Task: estimate the HSE06 hybrid DFT result for LiCr3O(PO4)3 (P21/m).
Answer: net magnetization 0.40 μB per atom

Task: estimate the rev-vdW-DF2 result for Bi3InS6 (No. 160).
Answer: net magnetization 0.00 μB per atom

Q: What does r2SCAN meta-GGA give for NaSbTeO6 (P-31c)?
A: The net magnetization is 0.00 μB per atom.

Task: estimate the r2SCAN meta-GGA result for MgCN2 (R-3m).
Answer: net magnetization 0.00 μB per atom

Task: estimate the r2SCAN+U result for Ba2MnB6O12 (No. 148) (remark: the magnetic order is undecided).
Answer: net magnetization 0.24 μB per atom

Task: estimate the r2SCAN meta-GGA result for Gd2Co2Al (No. 71).
Answer: net magnetization 2.60 μB per atom

Task: estimate the r2SCAN meta-GGA result for Ti4NbN4 (No. 87).
Answer: net magnetization 0.00 μB per atom

Task: estimate the r2SCAN meta-GGA result for CaGdO2 (I41/amd).
Answer: net magnetization 0.00 μB per atom

Task: estimate the r2SCAN+rVV10 result for Rb4U3O8(AsO4)2 (No. 11).
Answer: net magnetization 0.00 μB per atom

Q: What does HSE06 hybrid DFT give for Cu3V2O8 (No. 2) (remark: the magnetic order is undecided)?
A: The net magnetization is 0.00 μB per atom.

Task: estimate the r2SCAN meta-GGA result for Th2NiSi2 (No. 12).
Answer: net magnetization 0.00 μB per atom

Task: estimate the r2SCANh result for Mg4ZnSe5 (No. 160).
Answer: net magnetization 0.00 μB per atom

Q: What does r2SCAN+rVV10 give for Cu2ZnSiSe4 (I-4)?
A: The net magnetization is 0.00 μB per atom.

Q: What does LAK give for MgZnSi2P4 (No. 82)?
A: The net magnetization is 0.00 μB per atom.

Q: What does r2SCAN meta-GGA give for Ca3Ni7C2 (R-3m)?
A: The net magnetization is 0.00 μB per atom.

Task: estimate the r2SCAN meta-GGA result for Cu4ZrSe4 (No. 121).
Answer: net magnetization 0.00 μB per atom

Q: What does r2SCAN meta-GGA give for PdCdSb (No. 216)?
A: The net magnetization is 0.00 μB per atom.

Q: What does r2SCAN meta-GGA give for WSi (No. 129)?
A: The net magnetization is 0.00 μB per atom.

Q: What does r2SCAN+rVV10 give for YCuI (No. 164)?
A: The net magnetization is 0.00 μB per atom.

Task: estimate the HSE06 hybrid DFT result for CaLaAlO4 (No. 107).
Answer: net magnetization 0.00 μB per atom

Q: What does r2SCAN meta-GGA give for ZrFeSi (No. 62)?
A: The net magnetization is 0.67 μB per atom.

Q: What does r2SCAN meta-GGA give for LiPdBe4 (No. 216)?
A: The net magnetization is 0.00 μB per atom.

Q: What does r2SCAN meta-GGA give for Sc5CS4 (C2/m)?
A: The net magnetization is 0.00 μB per atom.

Task: estimate the r2SCAN meta-GGA result for Sc2SiTe (No. 166).
Answer: net magnetization 0.00 μB per atom